Computed values

| formula | case | method | remark | result |
|---|---|---|---|---|
| gas-phase oxidative addition Ru(Me-amd)2(CO) + CH3CH2I → Ru(Me-amd)2(C2H5)I(CO) | Me-amd: N,N'-dimethylacetamidinate | PW6B95-D3(BJ)//ωB97X-D3(BJ) | the same calculation in ωB97M-V missed its lab check on activation energies; backside and radical paths weren't searched | activation enthalpy ΔH‡ at 298 K for the singlet pathway from isolated reactants 48.6 kJ mol⁻¹ |
| B4 ZnO | lithium-vacancy pair (Li_Zn–v_O), charge 0, spin 1/2, about Cs symmetry, nucleus: O with 4 Zn at 1.95 to 1.99 Å, 1.95 Å from the atom with the most spin, mean of 2 alike | HSE06 | this charge is never the stable one | PAW-sphere p spin population of the atom 0.018 electrons |
| free-standing monolayer h-BN with a 13-atom hole (the three rings about one B) whose 9 rim atoms each carry one H | in a periodic sheet of 92 atoms | r²SCAN+rVV10 | - | net spin magnetisation 0.00 μ_B; radius of the widest straight channel through the sheet (to the nuclei) 2.93 Å; out-of-plane buckling 0.76 Å; largest displacement of an atom as the defect relaxes 0.74 Å |
| Si(110) slab whose topmost Si atoms each carry one H | reaction Si-H* + Si2Cl6 → Si-Si(SiCl3)Cl2* + HCl (ligand exchange on a hydrogen-ended surface; SiCl3 = trichlorosilyl), 1.25 nm² cell | rev-vdW-DF2//r²SCAN+rVV10 | not checked against measurements | reactant adsorption energy (negative if bound) -0.43 eV; reaction energy after byproduct desorption, relative to the separated reactants 0.58 eV; ΔE from infinitely separated reactants to infinitely separated products for the best of the sites tested 0.52 eV; reaction energy from isolated reactants to adsorbed products (before desorption) 0.37 eV; energy required to desorb the gaseous product 0.21 eV |